First-principles data

bilayer van der Waals heterostructure of PtSe$_2$ on HfS$_2$ in the antiparallel AbC BaC configuration, stacking listed bottom to top, anions in uppercase, layers strained to a common in-plane lattice constant | rev-vdW-DF2 (remark: not checked against measurements; sensitive to the choice of valence shells) | E$_{tot}$ − E$_{tot}$(AbC AcB stacking): 15.79 meV per unit cell | interlayer gap Δz between the interfacial atomic planes: 3.077 angstrom
gas-phase reaction SiMe2(NMe2)2 + H2O → SiMe2(NMe2)(OH) + HNMe2 | r2SCAN-D4//PBE0-D3(BJ) (remark: not checked against measurements) | ΔH(298 K) of reaction: -46.3 kJ/mol
Cu-Al compound CuAl$_2$ (No. 140), self-supporting film (orientation (101), thickness 0.37 nm), slab of 6 atomic planes cleaved to leave Al 0.34 Å above the underlying Cu plane on each face, conduction along [1$\bar{1}$$\bar{1}$] at 300 K | RPBE on rescaled r2SCAN geometries (remark: not checked against measurements) | ballistic conductance per unit width: 4.09 G₀/nm | Sharvin conductance per unit cross section G$_{Sh}$/A: 0.830 ×10¹⁵ S/m² | area-normalized ballistic conductance relative to bulk: 0.854 | conductivity relative to bulk at the same constant relaxation time: 0.422
La-Rh compound La$_7$Rh$_3$ (No. 186), cell and coordinates from the r²SCAN meta-GGA | LAK + Boltzmann transport with a constant mean free path (remark: not checked against measurements) | relative resistivity change in a transverse magnetic field (orbital effect, averaged over three axes, B times mean free path of 100 T nm): 6.7 % | relative resistivity change in a transverse magnetic field (orbital effect, averaged over three axes, B times mean free path of 1000 T nm): 140 % | longitudinal orbital MR ratio [ρ(B) − ρ(0)]/ρ(0) at Bℓ = 100 T nm, three-axis mean: 2.5 % | longitudinal orbital MR ratio [ρ(B) − ρ(0)]/ρ(0) at Bℓ = 1000 T nm, three-axis mean: 34 %
acid hydrolysis of the Si–C bond in Si(CH$_2$SiH$_3$)$_2$(OH)-CH$_2$SiH$_3$ (a cluster model of SiC or SiCO) by H$_3$O⁺ in aqueous solution, dissociative route in 1 M etchant with 3 extra explicit solvent waters | r2SCAN-D4/SMD//B3LYP-D4 (remark: this method missed its lab check; probably too high, as the hydronium must stay beside the bond) | relative Gibbs energy of the pre-reactive complex (25 °C, separated reactants as zero): 21.0 kJ/mol | G$_{rel}$ of the first TS (H transfer) at 25 °C, referenced to the free reactants: 142.6 kJ/mol | G(INT1) − G(separated reactants) at 25 °C with the bond intact: 124.0 kJ/mol | Gibbs free energy of the second intermediate (bond cleaved, nothing in its place) relative to the separated reactants at 25 °C: 104.0 kJ/mol | Gibbs energy of the third intermediate relative to the separated reactants (with the bond broken and nothing in its place, 25 °C): 100.8 kJ/mol | ΔG(separated reactants → product complex) at 25 °C: -58.6 kJ/mol
dissociative electron attachment to gas-phase InF$_2$Br yielding InFBr⁻ + F | CCSD(T)//ωB97X-D3(BJ) (remark: not checked against measurements) | E$_{th}$ (thermochemical, 0 K): 1.18 eV
Hf-Pd-Ga compound HfPdGa (No. 190), cell and coordinates from the r²SCAN meta-GGA | LAK | average Fermi velocity: 2.82 ×10⁵ m/s
CH adsorbed on Rh(111) precovered with 6.0 I per nm², 1.01 nm² cell | RPBE//rev-vdW-DF2 (remark: the same calculation in rev-vdW-DF2 missed its lab check on clean surfaces) | ΔE$_f$ [CH$_4$(g)/H$_2$(g) reference]: 1.62 eV | shift in adsorption energy vs. the clean surface (positive if weaker): 0.60 eV
Si(111) whose top-layer Si atoms each carry one H, etch step (*Si)SiBr3 + Br(g) → *Si• + SiBr4(g) (Br• breaking the last Si-Si back bond), surface unit cell of 1.15 nm² | HSE06-D3(BJ)//r2SCAN+rVV10 (remark: not checked against measurements; without the halogen atom's spin-orbit coupling) | adsorption energy E$_{ads}$ prior to reaction, with negative values for exothermic adsorption: -0.31 eV | energy change of reaction, separated reactants to products after desorption: -0.56 eV
the aqueous cleavage of the Si-O bond of Si(OH)3-OAl(OH)3⁻ (a cluster model of a silicate of Al) by HF, 3 further explicit waters, etchant at 1 mol/L, associative path | LC-ωPBE-D3(BJ)/SMD//B3LYP-D4 (remark: this method missed its lab check; the change with temperature is unreliable; the metal has fewer neighbors than in many solids, so may react far more easily than its film; the metal may hold too few waters; forms with a further bridge, which can be much lower, were left out) | log10 k (Eyring, per bond, k in s⁻¹, 80 °C, 1 M etchant): 2.2
Me-amd overlayer on the mixed Co/Si-terminated (100) face of CoSi, 1.56 nm² cell, Me-amd: N,N'-dimethylacetamidinate | rev-vdW-DF2 | work function at an adsorbate density of 2.6 nm⁻²: 2.69 eV | average net Bader charge on each adsorbate at 2.6 nm^-2: -0.72 e | work function at an adsorbate density of 3.2 nm⁻²: 2.56 eV | average net Bader charge on each adsorbate at 3.2 nm^-2: -0.73 e | work function at an adsorbate density of 3.8 nm⁻²: 2.39 eV | average net Bader charge on each adsorbate at 3.8 nm^-2: -0.73 e
(0001)-oriented wurtzite Al$_{0.67}$Sc$_{0.33}$N between short-circuited aluminum-terminated RuAl(001) electrodes, t = 8 cation layers, ordered zigzag chains of minority cations, RuAl (CsCl type) strained to film, monodomain, abrupt interfaces | RPBE on r2SCAN+rVV10 geometries (remark: not checked against measurements; the electrode is strained by up to 5.5%) | out-of-plane internal field E$_{int}$ in the film (positive if parallel to the polarization): 0.3 MV/cm
gaseous AlMe2(NHMe), name: dimethyl(methylamido)aluminium | ωB97X-D3(BJ) | Hirshfeld charge on Al: 0.57 e | Hirshfeld partial charge on each Me ligand: -0.19 e | Hirshfeld charge on the methylamido ligand: -0.19 e
gas-phase reaction AgCl(vtms) → AgCl + SiMe3(vinyl), vtms: vinyltrimethylsilane | a collision-limit estimate on ωB97M-V//PBE0-D3(BJ) (remark: not checked against measurements) | upper limit of log10 k∞ (k∞ in s⁻¹) at 200 °C: 4.8 | upper limit of log10 k∞ (k∞ in s⁻¹) at 300 °C: 7.1 | upper limit of log10 k∞ (k∞ in s⁻¹) at 400 °C: 8.8
the gas-phase ion-pair formation e⁻ + CHF=CH → C2H2⁺ + F⁻ + e⁻, parent molecule: 2-fluorovinyl radical | CCSD(T)//ωB97X-D3(BJ) (remark: not checked against measurements) | E$_{th}$ (thermochemical, 0 K): 9.86 eV
amorphous indium-gallium oxide (3:1 In:Ga), In atom (bonded to 5 O; to 6 O without the defect; 2.66 Å from the defect) at an O vacancy (charge +2; the missing O was bonded to 3 In and 1 Ga; nearest metals In at 2.4 Å, In at 2.4 Å, In at 2.7 Å, Ga at 3.0 Å and Ga at 3.5 Å) | DFT (r2SCAN) (remark: such values missed their lab check, which had only other elements; a learned potential made the glass; includes a lasting rearrangement of the glass) | ¹¹⁵In nuclear quadrupole coupling constant (C_Q): -267 MHz | electric field gradient asymmetry parameter: 0.87
H-passivated InP(001) with a 2×2 reconstruction, reaction Ga(C2H5)3(g) + H* → Ga(C2H5)2* + C2H6(g) (exchange with a surface group; the molecule's C atom bonds to the surface group's H atom, and the rest of the molecule stays on the surface) at a surface P atom, dimers with one H each, 1.39 nm² simulation cell | ωB97M-V//r2SCAN+rVV10 (remark: not checked against measurements) | E$_{ads}$ of the unreacted molecule (negative = bound): -1.32 eV | energy change on going from the separated reactants to the separated products: -1.53 eV | ΔE$_{rxn}$ from the separated reactants to the adsorbed products, prior to desorption: -1.48 eV
monoclinic HfO$_2$, Co interstitial defect, total magnetization (μB): 0 for q = -1, 1 for q = -2 | DD-r2SCAN (remark: one charge is never the lowest (negative U); one vibration describes it poorly; the host also self-traps holes; such values missed their lab check) | emission FWHM at 0 K for hole capture in charge state -2: 0.43 eV
gaseous Ti(NHMe)4, name: tetrakis(methylamido)titanium | ωB97M-V without VV10//ωB97X-D3(BJ) | μ: 0.40 D
amorphous SiO$_2$ surface with OH at an areal density of 4.1 nm⁻², Ta atom (in a molecule with no bond to the surface; bonded to 5 N) of intact adsorbed Ta(NMe2)5, adsorbate coverage of 0.69 per nm² | HSE06 ΔSCF on r2SCAN+rVV10 geometries (remark: its lab check passed, but had no case like this; one small patch, and a learned potential made the glass; the surface is metastable, as it has a lower form; its calibration, in a metal, may not carry over; at best metastable, as a reacted form is lower; less sure for a transition metal in a compound) | Ta 4f7/2 binding energy (referenced to the vacuum level of the adsorbate-free surface, calibrated to one measured line): 29.40 eV
the gas-phase reaction Se(SiMe3)2 + NH3 → Se(SiMe3)(NH2) + SiHMe3 | PBE0-D3(BJ) | transition-state imaginary wavenumber (magnitude): 390 cm⁻¹ | R$_{TS}$(N-H) for bond breaking: 1.104 angstrom | R$_{TS}$(Se-Si) for bond breaking: 3.144 angstrom | d(Si-H) of the forming bond in the transition state: 2.190 angstrom | d(Se-N) of the forming bond in the transition state: 2.029 angstrom
the gas-phase dissociative ionization e⁻ + N2F4 → NF2⁺ + NF2 + 2 e⁻, parent molecule: tetrafluorohydrazine | CCSD(T)//ωB97X-D3(BJ) | E$_{th}$ (thermochemical, 0 K): 12.42 eV
CH$_3$O* → CH$_3$* + O* on Mo(110) | rev-vdW-DF2 (remark: this method missed its lab check; a stray imaginary mode, so a lower structure may lie near) | activation energy (E$_a$) relative to the adsorbed reactant state: 1.20 eV
reaction Al(CH3)(Cp)* → Al(CH3)* + (Cp)* on Al/Ni-terminated NiAl(110) | rev-vdW-DF2 (remark: this method missed its lab check; the saddle is mainly another motion than the bond's breaking) | activation energy (E$_a$) relative to the adsorbed reactant state: 0.16 eV